O$_{\mathrm{i}}$ in quartz (silica) (space group P3$_{2}$21) (charge -1, spin 1/2, about C1 symmetry, nucleus: O with 2 Si at 1.70 to 1.82 Å, part of the defect and with the most spin) was studied in PBEsol on HSE06 geometries, where its isotropic ¹⁷O HFCC equals -9.82 MHz, its ¹⁷O axial hyperfine parameter b with A∥ = a + 2b equals -84.3 MHz and its atomic spin population (Voronoi partitioning) equals 0.512 electrons.

Interstitial Mo in monoclinic HfO2 (space group P21/c) (charge +2, spin 1, about Ci symmetry, nucleus: O with 1 Mo at 2.08 Å and 3 Hf at 2.10 to 2.22 Å, 2.08 Å from the atom with the most spin, mean of 2 alike) was studied in DD-PBE0 on HSE06 geometries (remark: the ground state is unsure), where its isotropic ¹⁷O HFCC equals -0.96 MHz, its ¹⁷O axial hyperfine parameter b with A∥ = a + 2b equals -3.50 MHz, its ¹⁷O C$_{Q}$ equals -1.76 MHz and its atomic spin population (Voronoi partitioning) equals 0.063 electrons.